{"compound": "Ca3LaRh4Sn8", "space_group": "Cm", "method": "HISS", "V/N [A^3/atom]": 22}
{"compound": "Dy2 O2 Se1", "space_group": "P-3m1", "method": "PBEsol", "V/N [A^3/atom]": 17}
{"compound": "Hg2 P4 Si1 Sn1", "space_group": "C2", "method": "rVV10", "V/N [A^3/atom]": 24}
{"compound": "Cd4 S1 Se1 Te2", "space_group": "C2/m", "method": "r2SCAN", "V/N [A^3/atom]": 25}